DFT results

When silver tetrachloroaurate (AgAuCl4) in C2/c, monoclinic is calculated with r2SCAN+rVV10, the ∂Eg/∂p is -105 meV/GPa, the theoretical band-gap deformation potential dE_g/d ln V is 2.03 eV, the theoretical dE_g^dir/d ln V is 2.03 eV and the hydrostatic bulk modulus is 19.4 GPa.